Computed values

Calculations on the 14 O atoms (those within 4 Å of the defect) at an O vacancy (charge +2; the missing O was bonded to 2 In and 1 Ga; nearest metals In at 2.2 Å, Ga at 2.3 Å, In at 2.4 Å, In at 3.3 Å and Ga at 3.6 Å) in low-density amorphous InGaZnO4 (5.53 g/cm³) with r²SCAN (remark: not checked against measurements; a learned potential made the glass; without the cell's charged background, about 0.2 eV higher per unit of positive charge) yield a mean O 1s ΔBE (initial state, same atoms, defective minus defect-free) of 0.23 eV.